AuSO4 (I-4) by DFT (r2SCAN) (remark: without LO-TO splitting) -> top optical phonon 1024 cm-1
orthorhombic YIn2Sc3N6 (Amm2) by DFT-PBEsol (remark: without LO-TO splitting) -> top optical phonon 572 cm-1